Simulation summary

Calculations on an Al$_{Hf}$-Si$_{Hf}$ pair in polar orthorhombic hafnium oxide in No. 29 (charge -3, C1 symmetry, local vibrational mode: the highest of 2, mainly a stretch of O-Si) with r²SCAN (remark: its lab check passed, but had no case like this) yield an isotope shift of the harmonic wavenumber (³⁰Si in place of ²⁸Si at the defect's Si) of -4.9 cm-1 and an isotope shift of the harmonic wavenumber (¹⁸O in place of ¹⁶O at an O 1.68 Å from the defect's Si) of -26.1 cm-1.